Calculated properties

Formula  Space group  System  Functional  Result
ZrWTi$_3$C$_5$  R3m, #160  Lu replacing Zr, 1/4 substitution  PBEsol  density of states within about 0.4 eV of the Fermi level 0.260 states/eV per atom
Fe6Ga  R-3m  (0001) surface, 5.7 Å film  PBEsol  surface energy 3.1 J/m2